Al<sub>8</sub>Cu<sub>4</sub>Y (Immm, orthorhombic), neutral Y on the Al site (YAl) (14-fold site), periodic cell with 26 atoms by DFT-PBE → DOS within ~0.4 eV of E<sub>F</sub> 0.323 states/eV per atom
C<sub>4</sub>Ge<sub>4</sub>Si<sub>5</sub>Sn<sub>3</sub> (P3m1, trigonal) by optB88-vdW → DOS within ~0.4 eV of E<sub>F</sub> 0.159 states/eV per atom
Ag<sub>2</sub>As<sub>2</sub>Ba (I4/mmm, tetragonal) by DFT-r2SCAN → DOS within ~0.4 eV of E<sub>F</sub> 0.292 states/eV per atom
L10-ordered GaMn, Mo substituting for Mn (MoMn), doped with 6.25% molybdenum and biaxially strained by +1.5% in the (001) plane by DFT-PBE → DOS within ~0.4 eV of E<sub>F</sub> 0.537 states/eV per atom, spin polarisation of the electronic states near the Fermi level -26.60 %, M<sub>tot</sub> per cell 38.46 μB, max. atomic spin moment m<sub>s</sub> 2.627 μB
NbRu<sub>4</sub>TaTi<sub>2</sub> (P4/mmm, tetragonal), Bi substituting for Ta (BiTa), 1 out of 4 by DFT-PBE (remark: doubtful) → DOS within ~0.4 eV of E<sub>F</sub> 0.778 states/eV per atom
CrHfN<sub>3</sub>Zr (P3m1, trigonal), Al substituting for Cr (AlCr), 1 out of 6 by DFT-PBE → DOS within ~0.4 eV of E<sub>F</sub> 0.301 states/eV per atom, spin polarisation of the electronic states near the Fermi level -1.91 %, max. atomic spin moment m<sub>s</sub> 1.936 μB
GeMoSi (I4mm, tetragonal), neutral C interstitial defect (C<sub>i</sub>), periodic cell with 27 atoms by DFT-PBE → DOS within ~0.4 eV of E<sub>F</sub> 0.238 states/eV per atom
omega-Ti, neutral H interstitial defect (H<sub>i</sub>), periodic cell with 36 atoms by DFT-r2SCAN → DOS within ~0.4 eV of E<sub>F</sub> 0.979 states/eV per atom
O<sub>4</sub>RuTi (P-42<sub>1</sub>m, tetragonal), neutral missing Ru atom (VRu), periodic cell with 24 atoms by rSCAN → DOS within ~0.4 eV of E<sub>F</sub> 0.500 states/eV per atom
Co<sub>3</sub>Fe<sub>2</sub>Pt<sub>3</sub> (P-4m2, tetragonal) by RPBE → DOS within ~0.4 eV of E<sub>F</sub> 0.874 states/eV per atom, spin polarisation of the electronic states near the Fermi level -41.80 %, max. atomic spin moment m<sub>s</sub> 2.953 μB
GeSi<sub>7</sub> (R3, rhombohedral), neutral missing Ge atom (VGe), periodic cell with 32 atoms by DFT (LDA) → DOS within ~0.4 eV of E<sub>F</sub> 0.183 states/eV per atom
Hf2SSe2Te (P3m1), Cl substituting for S, under +1.2% of biaxial strain in the (0001) plane (on the ordered crystal's own axes), 1 in 4 by PBE+D3(BJ) (remark: doubtful) → DOS within ~0.4 eV of E<sub>F</sub> 0.265 states/eV per atom
C<sub>4</sub>GeSn<sub>5</sub> (Cm, monoclinic), neutral missing C atom (VC) (site 1 of 4), periodic cell with 30 atoms by rVV10 → DOS within ~0.4 eV of E<sub>F</sub> 0.214 states/eV per atom
FeS, two-dimensional (2D) nanosheet by DFT-r2SCAN → DOS within ~0.4 eV of E<sub>F</sub> 0.486 states/eV per atom
AgAlTe2 (Pm), Cd substituting for Ag (site 3 of 4), 12.5% Cd by PW91 → DOS within ~0.4 eV of E<sub>F</sub> 0.464 states/eV per atom
Zr2TaNbN4 (Pmm2), Sc substituting for Zr (site 1 of 2), 25% Sc by DFT (LDA) → DOS within ~0.4 eV of E<sub>F</sub> 0.345 states/eV per atom
LiSe<sub>6</sub>Ti<sub>3</sub> (P-3m1, trigonal) by r2SCAN+rVV10 → DOS within ~0.4 eV of E<sub>F</sub> 0.380 states/eV per atom
TiMoS4 (P-6m2), Sb substituting for Ti, 1 in 4 by r2SCAN+D3(BJ) → DOS within ~0.4 eV of E<sub>F</sub> 0.199 states/eV per atom
Cu<sub>2</sub>Ni (Immm, orthorhombic), neutral missing Ni atom (VNi), periodic cell with 27 atoms by DFT-PBEsol (remark: doubtful) → DOS within ~0.4 eV of E<sub>F</sub> 0.776 states/eV per atom
MoNbS<sub>2</sub>Se<sub>2</sub> (P3m1, trigonal), neutral missing S atom (VS) (next to 3 Nb), periodic cell with 24 atoms by GFN1-xTB (tight binding) → DOS within ~0.4 eV of E<sub>F</sub> 0.440 states/eV per atom
BaGa4Sn (P3m1) by rVV10 → DOS within ~0.4 eV of E<sub>F</sub> 0.452 states/eV per atom
MoW3Te8 (Pm) by rev-vdW-DF2 → DOS within ~0.4 eV of E<sub>F</sub> 0.296 states/eV per atom
CSi<sub>5</sub> (P3m1, trigonal), neutral missing Si atom (VSi) (site 1 of 5), periodic cell with 24 atoms by DFT (LDA) (remark: doubtful) → DOS within ~0.4 eV of E<sub>F</sub> 0.244 states/eV per atom
IrSi<sub>4</sub>Ti<sub>3</sub> (Pm, monoclinic) by DFT-PBEsol → DOS within ~0.4 eV of E<sub>F</sub> 0.570 states/eV per atom
Ag2InSn (P4/mmm) by DFT-r2SCAN → DOS within ~0.4 eV of E<sub>F</sub> 0.323 states/eV per atom
rutile VO2 (P42/mnm), neutral H interstitial, 24-atom cell by DFT-PBE → DOS within ~0.4 eV of E<sub>F</sub> 0.460 states/eV per atom, spin polarisation of the electronic states near the Fermi level 77.71 %, M<sub>tot</sub> per cell 9.027 μB, max. atomic spin moment m<sub>s</sub> 1.184 μB
EuGe2-type CaSi<sub>2</sub> (P-3m1, trigonal), neutral missing Si atom (VSi), periodic cell with 27 atoms by DFT-r2SCAN → DOS within ~0.4 eV of E<sub>F</sub> 0.268 states/eV per atom
NbSSe<sub>3</sub>W (P3m1, trigonal), As substituting for Se (AsSe) (site 3 of 6), 4.17% As-doped by optB88-vdW (remark: doubtful: the cells may differ in a second way, such as a distortion that only some of them made, so their differences needn't come from the stated change) → DOS within ~0.4 eV of E<sub>F</sub> 0.487 states/eV per atom
TiNbCo4 (F-43m) by MS2 → DOS within ~0.4 eV of E<sub>F</sub> 1.325 states/eV per atom
CoNiAs2 (Pnnm), (001) surface, 3.6 Å film by DFT-PBE → DOS within ~0.4 eV of E<sub>F</sub> 0.617 states/eV per atom
NTi, neutral missing N atom (VN), periodic cell with 32 atoms by DFT-r2SCAN → DOS within ~0.4 eV of E<sub>F</sub> 0.423 states/eV per atom
AgAs<sub>2</sub>PtSr<sub>2</sub> (P-6m2, hexagonal) by BLYP (remark: doubtful: the average over energy may be far from the value at the Fermi level itself, and can even change the other way) → DOS within ~0.4 eV of E<sub>F</sub> 0.327 states/eV per atom